First-principles data

DFT (r2SCAN) gives LaRh2GeP (P4/nmm, no. 129) a La 5d orbital occupancy per atom of 2.2, a centre of gravity of the occupied La 5d states with respect to the Fermi energy of -2.92 eV, a La 4f orbital occupancy per atom of 0.2, a centre of gravity of the occupied La 4f states with respect to the Fermi energy of -2.14 eV, a Rh 4d orbital occupancy per atom of 8.3 and a centre of gravity of the occupied Rh 4d states with respect to the Fermi energy of -3.04 eV.